Simulation summary

Calculations on a neutral carbon-on-silicon antisite (C_Si) (next to 1 C) in Si7C (No. 215) (32-atom simulation cell, Si-rich chemical potentials) with optB88-vdW (remark: doubtful: it includes the strain energy of another functional's geometry) yield a ΔEf of 0.68 eV.
Calculations on TiGeO4(100) surface (No. 65) (t_film = 9.6 Å) with B3LYP yield a calculated smallest direct gap of 3.006 eV.